Simulation summary

Compound, Symmetry, System, Method, Result
FeMnNi2, #44, -0.5% biaxial strain in the (100) plane, MEAM (force field), V/N 11.6 Å³/atom
cubic perovskite HfO3Pb, -, -, revTPSS, electron band mass 0.26 m₀